With our DFT code (r2SCAN), we obtain for the TiC gate on 1.8 nm HfO2 with a 0.7 nm SiO2 interfacial layer, 3 N in the oxygen plane and 4 Ta in the plane of contact a threshold voltage of -0.0370 V, a log10 of the gate leakage of -2.45 A/cm², a channel charge of 11.7 10¹²/cm² and an effective work function of 4.17 eV.

With VASP (PBE), we obtain for the SiO2(0.7 nm)/HfO2(1.8 nm)/TiN heterostructure having 1 Al and 2 Zr in its capping plane, 3 atom(s) missing from its oxygen plane, 4 missing from its contact plane and 4 O incorporated in its second plane a threshold voltage of -0.534 V, a log10 of the gate leakage of -0.371 A/cm² and an effective work function of 3.67 eV.